Task: estimate the transition-state theory on HSE06-D3(BJ)//r2SCAN+rVV10 result for the reaction O-H* + HfCl4 → O-HfCl3* + HCl at a full inhibitor layer of trimethoxy(phenyl)silane (bound by SiPh(OMe)3 + H* → SiC8H11O2* + CH4O; 2.1 per nm²), less one molecule per cell, on a-SiO<sub>2</sub> with an OH site density of 4.1 sites/nm² (1.45 nm² cell, gas at 10 Pa) (remark: not checked against measurements; one patch of a glass that a learned potential made; the reference layer relaxed to a lower form; the slab has a lower form; with estimated vibrations).
Answer: Arrhenius activation energy E<sub>a</sub> with the adsorbed state as initial state, T = 250 °C 0.80 eV, log10[k(250 °C)/s⁻¹] for the adsorbed precursor state reacting 5.4, log k<sub>b</sub> (base 10, backward reaction, s⁻¹) at 250 °C 10.2 and log10 of the reactive sticking coefficient at 250 °C 0.0

Task: estimate the transition-state theory on optB88-vdW//r2SCAN+rVV10 result for the reaction O-H* + MoO2Br2 → O-MoO2Br* + HBr at a full inhibitor layer of bis(dimethylamino)dimethylsilane (bound by SiMe2(NMe2)2 + H* → SiC4H12N* + C2H7N; 1.8 per nm²), less one molecule per cell, on a-Al<sub>2</sub>O<sub>3</sub> with an OH site density of 7.2 sites/nm² (1.11 nm² cell, gas at 10 Pa) (remark: not checked against measurements; one patch of a glass that a learned potential made; the slab has a lower form; with estimated vibrations).
Answer: Arrhenius activation energy E<sub>a</sub> with the adsorbed state as initial state, T = 400 °C 0.68 eV, log10[k(400 °C)/s⁻¹] for the adsorbed precursor state reacting 8.1, log k<sub>b</sub> (base 10, backward reaction, s⁻¹) at 400 °C 8.6, E<sub>a</sub> for desorption of the gaseous product (Arrhenius, 400 °C) 0.33 eV, log10[k<sub>des</sub>(product) (s⁻¹)] at 400 °C 12.3 and log10 of the reactive sticking coefficient at 400 °C -0.1

Task: estimate the transition-state theory on optB88-vdW//r2SCAN+rVV10 result for the reaction O-H* + MoO2Cl2 → O-MoO2Cl* + HCl at a full inhibitor layer of bis(dimethylamino)dimethylsilane (bound by SiMe2(NMe2)2 + H* → SiC4H12N* + C2H7N; 2.0 per nm²) on a-TiO<sub>2</sub> with an OH site density of 4.1 sites/nm² (1.46 nm² cell, gas at 10 Pa) (remark: not checked against measurements; one patch of a glass that a learned potential made; with estimated vibrations).
Answer: Arrhenius activation energy E<sub>a</sub> with the adsorbed state as initial state, T = 400 °C 1.21 eV, log10[k(400 °C)/s⁻¹] for the adsorbed precursor state reacting 4.2, log k<sub>b</sub> (base 10, backward reaction, s⁻¹) at 400 °C 9.9, log10[k<sub>des</sub>(product) (s⁻¹)] at 400 °C 13.1 and log10 of the reactive sticking coefficient at 400 °C -4.2

Task: estimate the transition-state theory on optB88-vdW//r2SCAN+rVV10 result for the reaction O-H* + Hf(NMe2)4 → O-Hf(NMe2)3* + HNMe2 (Hf(NMe2)4 = tetrakis(dimethylamido)hafnium) at a full inhibitor layer of aniline (bound by aniline + OH* → C6H6N* + H2O; 3.9 per nm²), less one molecule per cell, on amorphous Ta2O5 with 4.7 OH per nm² (1.27 nm² cell, gas at 10 Pa) (remark: not checked against measurements; from a constrained structure, not a true saddle; one patch of a glass that a learned potential made; the slab has a lower form; the top may be a constrained point on the way into the layer; with estimated vibrations).
Answer: Arrhenius activation energy E<sub>a</sub> with the adsorbed state as initial state, T = 250 °C 0.20 eV, log10[k(250 °C)/s⁻¹] for the adsorbed precursor state reacting 6.5, log k<sub>b</sub> (base 10, backward reaction, s⁻¹) at 250 °C 3.0 and log10 of the reactive sticking coefficient at 250 °C -4.0